Simulation summary

GdOs2B2 in Fddd by DFT (r2SCAN) -> N(EF) 0.29 per eV per atom
ErPdSi in Pmmn by DFT (r2SCAN) -> N(EF) 0.28 per eV per atom
Ni8Si in I4/mmm, #139 by DFT (r2SCAN) -> N(EF) 0.82 per eV per atom
CuIn3Ga3Ge2 in P-62m by DFT (r2SCAN) -> N(EF) 0.37 per eV per atom
CuNY3 in Cmcm, #63 by DFT (r2SCAN) -> N(EF) 0.48 per eV per atom
P2Pd8Sn in C2/m, #12 by DFT (r2SCAN) -> N(EF) 0.38 per eV per atom
Au5Ga in Cmmm, #65 by DFT (r2SCAN) -> N(EF) 0.28 per eV per atom
MoRh in P4/mmm, #123 by DFT (r2SCAN) -> N(EF) 0.49 per eV per atom
MgSi3Y in Cmcm, #63 by DFT (r2SCAN) -> N(EF) 0.41 per eV per atom
GaNb6Pt in I4/mmm, #139 by DFT (r2SCAN) -> N(EF) 0.85 per eV per atom
AgLaSi3Sr in Fmmm, #69 by DFT (r2SCAN) -> N(EF) 0.46 per eV per atom
C4Hf3Nb in R-3m, #166 by DFT (r2SCAN) -> N(EF) 0.23 per eV per atom
V12PtGe3 in Pmmm by DFT (r2SCAN) -> N(EF) 1.03 per eV per atom
FePt2 in P-62m, #189 by DFT (r2SCAN) -> N(EF) 0.55 per eV per atom
CoCr8 in I4/mmm, #139 by DFT (r2SCAN) -> N(EF) 0.53 per eV per atom
As3Ba2GaPd4 in P-4m2, #115 by DFT (r2SCAN) -> N(EF) 0.61 per eV per atom
O4RhSb in Cmmm, #65 by DFT (r2SCAN) -> N(EF) 0.057 per eV per atom
Al2Ba in Imma, #74 by DFT (r2SCAN) -> N(EF) 0.11 per eV per atom
Au2Ba3Sn3 in Cmcm, #63 by DFT (r2SCAN) -> N(EF) 0.73 per eV per atom
CHf2Zn in R3m, #160 by DFT (r2SCAN) -> N(EF) 0.68 per eV per atom
MoNiP in Pnma by DFT (r2SCAN) -> N(EF) 0.70 per eV per atom
Si4Ti3U2 in P21/c, #14 by DFT (r2SCAN) -> N(EF) 0.81 per eV per atom
GaNiY in Pnma, #62 by DFT (r2SCAN) -> N(EF) 0.60 per eV per atom
Au3Mg2Sc in P-3m1, #164 by DFT (r2SCAN) -> N(EF) 0.42 per eV per atom